Simulation summary

Compound & Space group & System & Theory & Remark & Isotropic ¹⁷⁷Hf hyperfine coupling a [MHz] & Axial ¹⁷⁷Hf hyperfine coupling b (A∥ = a + 2b) [MHz] \\
\hline
monoclinic HfO$_{2}$ & #14 & (W$_\text{Hf}$–Si$_\text{Hf}$) defect complex, charge 0, spin 1, about C1 symmetry, nucleus: Hf with 7 O at 2.03 to 2.30 Å, 3.32 Å from the atom with the most spin & PBEsol on HSE06 geometries & hardly checked against measurements for such a metal; the isotropic part lacks core polarization & 12.1 & 0.35 \\